We ran HISS on RePt3 (I4/mmm) and found that its lowest optical phonon frequency at Γ (imaginary shown as negative) is 118.8 1/cm.
When Ga3YN4 (R3m) is calculated with DFT-PBEsol, the lowest optical phonon frequency at Γ (imaginary shown as negative) is 41.25 1/cm, the direction-averaged optical dielectric constant is 6.999 and the polarization-averaged long-wavelength refractive index is 2.646.